Calculated properties

TaWAu (space group P4/nmm), (100) surface, 6.6 Å film by DFT-PBEsol → work function 4.32 eV
intermetallic Ta5W3(110) surface (space group P4/mmm), film 11.4 angstroms in thickness by TASK → work function 4.61 eV
La3As2S (space group Immm), (010) surface, 9.0 Å film by DFT-r2SCAN → work function 2.81 eV
Sc5SbSe5(100) surface (space group C2/m), film 17.3 angstroms in thickness by DFT (LDA) → work function 4.03 eV
intermetallic FeRhPd(110) surface (space group P4/nmm), film 5.7 angstroms in thickness by DFT-r2SCAN → work function 4.74 eV
intermetallic Pd5Ni(110) surface (space group P4/mmm), film 5.8 angstroms in thickness by DFT-r2SCAN → work function 4.94 eV
Ba2Rh (space group P-3m1), (11-20) surface, 4.4 Å film by DFT-PBEsol → work function 2.07 eV
intermetallic Sc3RuCo2Sn3(10-10) surface (space group P-62m), film 19.2 angstroms in thickness by vdW-DF2 → work function 3.74 eV
titanium cobalt germanide (TiCoGe) (space group P6_3mc), (10-10) surface, film 3.4 angstroms in thickness by DFT (LDA) → work function 4.49 eV
CoSe2 (space group P-3m1), sheet, 1 layer by DFT-r2SCAN → work function 5.70 eV
IrZnGa (space group P-62m), (10-10) surface, 20.5 Å film by DFT-HSE06 → work function 4.57 eV
cobalt bismuth oxide (Co2BiO6) (space group P-31m), (11-20) surface, film 9.7 angstroms in thickness by DFT (LDA) → work function 6.37 eV
LaYGeSe(11-20) surface (space group R3m), film 6.3 angstroms in thickness by DFT-PBEsol → work function 3.31 eV
intermetallic YPt2Sn, film, in (10-10) orientation,, thickness of about 12 Å, with substitution of the outermost Pt by Ni by DFT-r2SCAN → work function 3.42 eV
intermetallic HfVGa(100) surface (space group P4/nmm), film 9.2 angstroms in thickness by HISS → work function 3.84 eV
Ca2Pd2Bi, (100) film, about 8 Å thick (on the ordered crystal's own axes), with Ba for the outermost Ca by DFT-PBEsol → work function 2.14 eV